First-principles data

Compound & Space group & Case & Theory & Remark & Result & experiment \\
\hline
rhombohedral BiFeO3 & R3c & +3% uniaxial strain along [0001], other dimensions held & GGA-PBEsol & not the ground state & net spin moment 0.67 μB per atom & BiFeO3 (perovskite): saturation moment per atom 0.01 μB (in a saturating field, 5 K, weak ferromagnetism of canted antiferromagnet, epitaxial film, SQUID magnetometry) \\
IrAl5Cu & P-6m2 & +4.5% biaxial strain in the (0001) plane & GGA-PBE & - & volume 16.0 Å³ per atom & - \\
mercury dichloride (HgCl2) & R-3m & - & vdW-DF-C09 & - & lowest zone-center optical phonon frequency (negative if imaginary) 104.7 1/cm & - \\
θ-aluminium oxide & C2/m & (001) in-plane biaxial strain of -2% & GGA-PBE & - & electron band mass 0.38 m₀ & - \\
MnFe2Ni3 & Pmmm & +1.5% biaxial strain in the (100) plane, other dimensions held & GGA-PBEsol & - & mean distance to the closest neighbouring atom 2.448 Å; shortest Mn–X distance (X in the first shell) 2.450 Å; longest Mn bond length in the first coordination shell 2.520 Å & - \\
IrRhCu6 & P-6m2 & - & vdW-DF-cx & - & computed electronic band gap 0.00 eV & - \\
B4N3As & Pmm2 & - & GFN1-xTB (tight binding) & doubtful: it relaxed to a cell whose proportions differ from the given one's by over 8% & computed electronic band gap 0.00 eV & - \\
ordered TlGaSe1.5Te0.5 & P3m1 & - & MACE-MPA-0 (machine-learned potential) & doubtful: it includes the strain energy of another functional's geometry & formation energy -0.29 eV/atom & - \\
ordered Si0.5Sn0.5 & Fm-3m & (001) in-plane biaxial strain of -1.5% & MACE-MPA-0 (machine-learned potential) & - & lowest zone-center optical phonon frequency (negative if imaginary) 156.4 1/cm & - \\
ReNbS2Te2 & - & sheet & r²SCAN & doubtful & E_vac − E_VBM 4.45 eV & - \\
ordered Hf0.25Zr0.75O2 & Pmm2 & [010] axis strained uniaxially by -2.4% & GLLB-SC & doubtful & harmonic average of the effective mass of holes over crystal directions 1.352 m₀ & - \\
ZnGa2Se4 & - & sheet & HSE06 & - & computed electronic band gap 1.46 eV & - \\
silicon dioxide (SiO2) & C2/c & - & r²SCAN & - & shortest O–X distance (X in the first shell) 1.602 Å; longest O bond length in the first coordination shell 1.617 Å & - \\
Ba2TiSnO6 & P4/mmm & - & LDA+U & doubtful & electron band mass 0.46 m₀ & - \\
A15 V3As & Pm-3n & +0.5% biaxial strain in the (110) plane & PET-OMat-S (machine-learned potential) & - & volume 13.3 Å³ per atom & - \\
LaYScAlO6 & R3 & - & PET-MAD-S 1.6 (machine-learned potential) & - & volume 11.8 Å³ per atom & - \\
NiAuAgPb & R-3m & P = 5 GPa & GGA-PBE & - & volume 17.5 Å³ per atom & - \\
ordered Ge0.3Si0.7 & Cm & [100] axis strained uniaxially by +2.4% & PET-OMAD-S (machine-learned potential) & - & elastic strain energy 4.691 meV/atom; stress along the uniaxial loading direction (positive for tension) 2.969 GPa & - \\
PdPtSbPb & P3m1 & - & GGA-PBEsol & - & density of states N(E) averaged over approximately E_F ± 0.2 eV 0.484 states/eV per atom; mean Fermi velocity ⟨v_F⟩ 7.293 10⁵ m/s & - \\
ordered Hf0.5Ti0.5O2 & I-4m2 & (001) in-plane biaxial strain of +1.6% & r²SCAN & - & volume 12.9 Å³ per atom & - \\
AlBP2 & P-4m2 & - & SevenNet-0 (machine-learned potential) & - & volume 15.8 Å³ per atom & - \\
SrIn2P2 & P63/mmc & - & SCAN & - & electron band mass 0.10 m₀ & - \\
Rb2MnFe3F10 & P-1 & - & r²SCAN & - & net spin moment 0.06 μB per atom & - \\
Ba2PbWO6 & I4/m & using the Ba2CaWO6 cell parameters & GGA-PBEsol & - & computed electronic band gap 1.37 eV & - \\
ordered Cd0.5Hg0.5Br2 & P-4m2 & - & LDA & - & elastic stiffness constant C13 17.55 GPa; elastic stiffness constant C33 20.05 GPa; elastic stiffness constant C44 6.52 GPa & - \\
Ti3CN2 & Immm & - & GGA-PBE & - & longest Ti bond length in the first coordination shell 2.161 Å & - \\
full-Heusler Co2MnGa & - & - & LDA & - & net spin moment 1.04 μB per atom & saturation moment per atom 1 μB (cubic Heusler) \\
MgZn2O3 & Imm2 & P = 5 GPa & GGA-PBE & - & volume 11.9 Å³ per atom & - \\
cadmium(II) sulfide (CdS) & P-6m2 & - & r²SCAN+D3(BJ) & - & total energy per atom referenced to the wurtzite (B4) structure 274.1 meV/atom & - \\
Ba3SnTi2O9 & P4/mmm & (100) in-plane biaxial strain of +0.5% & PBE0+D3(BJ)-ATM & - & computed electronic band gap 3.91 eV & - \\
chromium mononitride (CrN) & I4/mmm & P = 10 GPa & GGA-PBE & - & largest local magnetic moment (spin contribution) 1.967 μ_B & CrN (orthorhombic, Pnma) at ambient pressure: ordered moment 2.4 μB (for Cr) \\
PbGe2Si3N8 & Pm & - & MACE-MPA-0 (machine-learned potential) & without LO-TO splitting & maximum zone-center phonon frequency (no LO-TO splitting) 889 1/cm & - \\